Calculated properties

Calculations on an O atom (neighbours Zn at 1.91 Å (which has 4 O), Zn at 2.06 Å (5 O), In at 2.15 Å (5 O), In at 2.35 Å (6 O); 1.79 Å from the defect) at an O vacancy (charge +2; the missing O was bonded to 1 In, 1 Ga and 1 Zn; nearest metals In at 2.1 Å, Ga at 2.3 Å, Zn at 2.4 Å, In at 3.0 Å and In at 3.4 Å) in amorphous InGaZnO4 (1 eV broadening, energy scale calibrated to ZnO's measured peak) with r2SCAN with a full core hole (remark: not checked against measurements; a learned potential made the glass) yield an O K-edge σ_abs at peak 1 of 3 of 0.99 Mb, a cross section at the 2nd of 3 maxima in the O K-edge NEXAFS of 0.79 Mb and a σ_abs at the 3rd of 3 O K-edge peaks of 0.48 Mb. Calculations on an O atom (neighbours Ga at 1.89 Å (which has 4 O), Zn at 1.97 Å (4 O), Zn at 2.06 Å (4 O), In at 2.15 Å (5 O)) in amorphous In-Ga-Zn oxide (In:Ga:Zn = 1:2:1) (defect-free, quenched sample 2, 1 eV broadening, energy scale calibrated to ZnO's measured peak) with LAK with a full core hole on r2SCAN geometries (remark: not checked against measurements; a learned potential made the glass) yield an O K-edge σ_abs at peak 1 of 2 of 1.04 Mb and a cross section at the 2nd of 2 maxima in the O K-edge NEXAFS of 0.98 Mb. With LAK with a full core hole on r2SCAN geometries, we obtain for the mean spectrum of 8 random O atoms in a-In–Ga–Zn–O with cation ratio In:Ga:Zn = 1:3:2 (pristine structure from quench run 4, 1 eV line broadening, absolute energy scale set by the measured peak of ZnO) (remark: not checked against measurements; a learned potential made the glass) an O K-edge XANES peak cross-section (only peak) of 0.93 Mb. With r2SCAN with a full core hole, we obtain for an O atom (neighbours Ga at 1.86 Å (which has 5 O), In at 2.05 Å (5 O), In at 2.24 Å (6 O)) in amorphous oxide of In and Ga in the atomic ratio 1:1 (pristine structure from quench run 3, 1 eV line broadening, absolute energy scale set by the measured peak of ZnO) (remark: not checked against measurements; a learned potential made the glass) an O K-edge σ_abs at peak 1 of 4 of 0.81 Mb, a cross section at the 2nd of 4 maxima in the O K-edge NEXAFS of 0.92 Mb, a σ_abs at the 3rd of 4 O K-edge peaks of 0.93 Mb and an O K-edge NEXAFS peak height (absolute cross section, 4th of 4 peaks) of 0.44 Mb. With r2SCAN with a full core hole, we obtain for an O atom (neighbours Ga at 1.84 Å (which has 4 O), Zn at 1.92 Å (4 O), In at 2.17 Å (6 O), In at 2.59 Å (5 O); 2.63 Å from the defect) at an O vacancy (charge 0; the missing O was bonded to 2 In and 1 Ga; nearest metals In at 1.6 Å, In at 1.8 Å, In at 2.7 Å, Ga at 2.8 Å and Ga at 3.4 Å) in amorphous In-Ga-Zn oxide (In:Ga:Zn = 2:1:1) (1 eV broadening, energy scale calibrated to ZnO's measured peak) (remark: not checked against measurements; a learned potential made the glass) an O K-edge σ_abs at peak 1 of 3 of 0.99 Mb, a cross section at the 2nd of 3 maxima in the O K-edge NEXAFS of 1.05 Mb and a σ_abs at the 3rd of 3 O K-edge peaks of 0.50 Mb. With LAK with a full core hole on r2SCAN geometries, we obtain for an O atom (neighbours Ga at 1.84 Å (which has 5 O), Ga at 1.85 Å (4 O), Zn at 2.12 Å (5 O), Zn at 2.29 Å (5 O)) in amorphous In-Ga-Zn oxide (In:Ga:Zn = 2:1:2) (defect-free, quenched sample 4, 1 eV broadening, energy scale calibrated to ZnO's measured peak) (remark: not checked against measurements; a learned potential made the glass) an O K-edge σ_abs at peak 1 of 2 of 1.29 Mb and a cross section at the 2nd of 2 maxima in the O K-edge NEXAFS of 1.00 Mb. Calculations on an O atom (neighbours Zn at 1.92 Å (which has 4 O), In at 2.13 Å (5 O), Ga at 2.16 Å (4 O), In at 2.21 Å (6 O); 2.45 Å from the defect) at an O vacancy (charge 0; the missing O was bonded to 2 Ga and 1 Zn; nearest metals Ga at 1.6 Å, Ga at 1.6 Å, Zn at 2.4 Å, Zn at 3.2 Å and Zn at 3.6 Å) in a-In–Ga–Zn–O with cation ratio In:Ga:Zn = 1:1:2 (1 eV broadening applied, energy calibrant: measured ZnO peak) with LAK with a full core hole on r2SCAN geometries (remark: not checked against measurements; a learned potential made the glass) yield an O K-edge σ_abs at peak 1 of 2 of 1.36 Mb and a cross section at the 2nd of 2 maxima in the O K-edge NEXAFS of 0.69 Mb. With r2SCAN with a full core hole, we obtain for an O atom (of a hydroxyl; neighbours Ga at 1.86 Å (which has 5 O), Ga at 1.95 Å (5 O); H at 0.970 Å; 0.97 Å from the defect) at interstitial H (charge +1; as a hydroxyl; nearest metals Ga at 2.3 Å, Ga at 2.3 Å, Ga at 2.8 Å, Ga at 2.8 Å and Ga at 3.2 Å) in non-crystalline Ga2O3 (1 eV broadening applied, energy calibrant: measured ZnO peak) (remark: not checked against measurements; a learned potential made the glass) an O K-edge σ_abs at peak 1 of 2 of 1.56 Mb and a cross section at the 2nd of 2 maxima in the O K-edge NEXAFS of 1.20 Mb. Calculations on an O atom (neighbours In at 2.16 Å (which has 5 O), In at 2.17 Å (6 O), In at 2.20 Å (6 O), In at 2.26 Å (6 O)) in a-In–Ga–Zn–O with cation ratio In:Ga:Zn = 4:2:3 (pristine structure from quench run 2, 1 eV line broadening, absolute energy scale set by the measured peak of ZnO) with r2SCAN with half a core hole (remark: not checked against measurements; a learned potential made the glass) yield an O K-edge σ_abs at peak 1 of 2 of 0.99 Mb and a cross section at the 2nd of 2 maxima in the O K-edge NEXAFS of 0.93 Mb. Calculations on an O atom (neighbours In at 2.07 Å (which has 5 O), In at 2.10 Å (6 O), In at 2.16 Å (6 O)) in amorphous In-Ga-Zn oxide (In:Ga:Zn = 10:1:1) (defect-free, quenched sample 2, 1 eV broadening, energy scale calibrated to ZnO's measured peak) with r2SCAN with a full core hole (remark: not checked against measurements; a learned potential made the glass) yield an O K-edge σ_abs at peak 1 of 3 of 1.03 Mb, a cross section at the 2nd of 3 maxima in the O K-edge NEXAFS of 0.81 Mb and a σ_abs at the 3rd of 3 O K-edge peaks of 0.63 Mb. Calculations on an O atom (of a hydroxyl; neighbours Ga at 1.99 Å (which has 4 O), Zn at 2.03 Å (4 O), Zn at 2.15 Å (4 O); H at 0.969 Å; 0.97 Å from the defect) at interstitial H (charge +1; as a hydroxyl; nearest metals Ga at 2.4 Å, Zn at 2.4 Å, Zn at 2.6 Å, Ga at 3.2 Å and Zn at 3.4 Å) in a-In–Ga–Zn–O with cation ratio In:Ga:Zn = 1:3:6 (1 eV broadening applied, energy calibrant: measured ZnO peak) with r2SCAN with a full core hole (remark: not checked against measurements; a learned potential made the glass) yield an O K-edge σ_abs at peak 1 of 3 of 1.33 Mb, a cross section at the 2nd of 3 maxima in the O K-edge NEXAFS of 1.10 Mb and a σ_abs at the 3rd of 3 O K-edge peaks of 0.51 Mb. With r2SCAN with a full core hole, we obtain for an O atom (neighbours Ga at 1.81 Å (which has 5 O), In at 2.08 Å (5 O), In at 2.09 Å (6 O)) in amorphous In-Ga oxide (In:Ga = 3:1) (defect-free, quenched sample 1, 1 eV broadening, energy scale calibrated to ZnO's measured peak) (remark: not checked against measurements; a learned potential made the glass) an O K-edge σ_abs at peak 1 of 3 of 0.90 Mb, a cross section at the 2nd of 3 maxima in the O K-edge NEXAFS of 0.79 Mb and a σ_abs at the 3rd of 3 O K-edge peaks of 0.56 Mb. With LAK with a full core hole on r2SCAN geometries, we obtain for an O atom (neighbours In at 2.10 Å (which has 5 O), In at 2.20 Å (6 O), In at 2.24 Å (6 O), In at 2.27 Å (5 O)) in non-crystalline In2O3 (pristine structure from quench run 2, 1 eV line broadening, absolute energy scale set by the measured peak of ZnO) (remark: not checked against measurements; a learned potential made the glass) an O K-edge σ_abs at peak 1 of 2 of 1.35 Mb and a cross section at the 2nd of 2 maxima in the O K-edge NEXAFS of 0.65 Mb. Calculations on an O atom (neighbours Ga at 1.85 Å (which has 4 O), Zn at 1.90 Å (4 O), Zn at 1.97 Å (4 O)) in a-In–Ga–Zn–O with cation ratio In:Ga:Zn = 1:1:4 (pristine structure from quench run 2, 1 eV line broadening, absolute energy scale set by the measured peak of ZnO) with LAK with a full core hole on r2SCAN geometries (remark: not checked against measurements; a learned potential made the glass) yield an O K-edge σ_abs at peak 1 of 2 of 1.45 Mb and a cross section at the 2nd of 2 maxima in the O K-edge NEXAFS of 0.49 Mb. Calculations on an O atom (neighbours Zn at 1.97 Å (which has 4 O), Zn at 2.02 Å (4 O), In at 2.08 Å (5 O), Zn at 2.10 Å (5 O); 2.47 Å from the defect) at an O vacancy (charge +2; the missing O was bonded to 2 In and 2 Zn; nearest metals Zn at 2.1 Å, In at 2.4 Å, In at 2.5 Å, Zn at 2.5 Å and In at 3.2 Å) in a-In–Ga–Zn–O with cation ratio In:Ga:Zn = 3:1:2 (1 eV broadening applied, energy calibrant: measured ZnO peak) with r2SCAN with a full core hole (remark: not checked against measurements; a learned potential made the glass) yield an O K-edge σ_abs at peak 1 of 3 of 0.94 Mb, a cross section at the 2nd of 3 maxima in the O K-edge NEXAFS of 0.66 Mb and a σ_abs at the 3rd of 3 O K-edge peaks of 0.52 Mb. Calculations on an O atom (neighbours Ga at 1.94 Å (which has 6 O), In at 2.16 Å (6 O), In at 2.26 Å (6 O), In at 2.55 Å (6 O)) in a-In–Ga–Zn–O with cation ratio In:Ga:Zn = 4:1:1 (pristine structure from quench run 4, 1 eV line broadening, absolute energy scale set by the measured peak of ZnO) with LAK with a full core hole on r2SCAN geometries (remark: not checked against measurements; a learned potential made the glass) yield an O K-edge σ_abs at peak 1 of 3 of 0.90 Mb, a cross section at the 2nd of 3 maxima in the O K-edge NEXAFS of 0.71 Mb and a σ_abs at the 3rd of 3 O K-edge peaks of 0.75 Mb.